NbIr2Rh [Cmcm] / vdW-DF-C09 / calculated bandgap 0.0 eV
orthorhombic Hf2TiCrN4 [Pmm2], (100)-plane biaxial strain: +0.8% / HSE06 hybrid DFT / calculated bandgap 0.0 eV
MoRuGe [P-6m2] / HSE06 hybrid DFT / calculated bandgap 0.0 eV
tetragonal CaMnO2 [P4/mmm], 90° spiral magnetic order / HSE06 hybrid DFT / calculated bandgap 0.0 eV
tetragonal MgIr2Ga2 [P4/mbm] / SCAN / calculated bandgap 0.0 eV
trigonal S [P3221] / r2SCAN+D3(BJ) / calculated bandgap 2.2 eV; vs lab value: S (orthorhombic, Fddd): band gap 2.6 eV
monoclinic AsOFCl2 [P21/c], pressurized to 4 GPa / mBJ / calculated bandgap 4.5 eV
MnFe2Pt2Pd5 [P4mm] / optB88-vdW / calculated bandgap 0.0 eV
triclinic Tl2GeSe3 [P-1], (001)-plane biaxial strain: +1.5% / TPSSh / calculated bandgap 1.8 eV; vs lab value: unstrained Tl2GeSe3 (triclinic, P-1): band gap 1.7 eV
tetragonal Cs2RbFeF6 [I4/m], ferromagnetic (101) planes stacked antiferromagnetically / HSE06 hybrid DFT / calculated bandgap 5.3 eV
rhombohedral Fe2ZnSn4 [R-3m] / r2SCAN meta-GGA (remark: not the ground state) / calculated bandgap 0.0 eV
cubic Hf7Te [Fm-3m] / MS2 / calculated bandgap 0.0 eV
orthorhombic CoPtAgCu [Pmm2] / HSE06 hybrid DFT / calculated bandgap 0.0 eV
Mo3MnSe8 [R-3m], on the lattice of Cr3MnSe8 / OFR2 / calculated bandgap 0.0 eV
triclinic C8H21NO4S [P-1] / rVV10 / calculated bandgap 5.6 eV
pyrochlore-type La2Zr2O7, pressurized to 6 GPa / vdW-DF-cx / calculated bandgap 3.9 eV